Simulation summary

the reaction 1/2 [Cu(Me-amd)]2(g) + HCOOH(g) → Cu(s) + HMe-amd(g) + CO2(g) + 1/2 H2(g), HMe-amd: N,N'-dimethylacetamidine, Me-amd: N,N'-dimethylacetamidinate by RPBE//rev-vdW-DF2 (remark: this method missed its lab check, putting depositions too far uphill) -> reaction energy (electronic) -0.81 eV, ΔG at 200 °C with each gas at 1 bar -1.59 eV, ΔG at 300 °C with each gas at 1 bar -1.73 eV, ΔG at 400 °C with each gas at 1 bar -1.87 eV